crystal	space group	system	method	niobium heat of solution [eV]	solution energy of Nb referenced to its chemical potential at saturation [eV]	ΔV$_{rel}$(Nb) [Å³]
Ti1 W3	Fm$\bar{3}$m, #225	Nb at infinite dilution	r2SCAN	-0.13	-0.13	2.0